First-principles data

dissociative attachment process e + InCl2(NiPr2) → Cl⁻ + InCl(NiPr2) in the gas phase by r2SCAN-D4//ωB97X-D3(BJ) (remark: not checked against measurements) => thermochemical threshold energy at 0 K 0.05 eV
a-InGaZnO4 at a low density of 5.53 g/cm³, O atom (bonded to 2 In and 1 Ga; 2.60 Å from the defect) at an O vacancy (charge 0; the missing O was bonded to 1 In, 1 Ga and 1 Zn; nearest metals Ga at 1.5 Å, Zn at 1.7 Å, In at 2.1 Å, Ga at 2.8 Å and Ga at 3.3 Å) by r²SCAN (remark: such values missed their lab check; a learned potential made the glass) => quadrupole coupling C_Q of ¹⁷O 5.61 MHz, field-gradient asymmetry η 0.32